Calculations on a surface W atom (bonded to 10 W, and to 2 F of the adsorbate; 0.1 Å above the adsorbate-free surface's top heavy atom) beside reacted ClF3 (split into Cl (on W) and 3 × F (on W)) on bare W(110) slab (coverage 0.88 per nm²) with r2SCAN+rVV10 (remark: other products may be lower) yield a shortest W-W bond distance of 2.63 Å, a longest W-W bond distance of 3.27 Å, a minimum W–F bond distance to the adsorbed species of 2.11 Å and a d_max(W–F) to the adsorbate of 2.56 Å.